Computed values

HSE06@PBE gives the trigonal cadmium zinc selenide CdZnSe2(11-20) surface (space group P3m1, trigonal) (8.3 Å film) an electron affinity of 3.78 eV.

LDA gives substitutional N on the O site (site 2 of 7) in orthorhombic La2Ti2O7 (space group Cmc2_1, orthorhombic) (7.14% N) a net spin moment of the cell of 1 μB and a largest spin moment on one atom of 0.796 μB.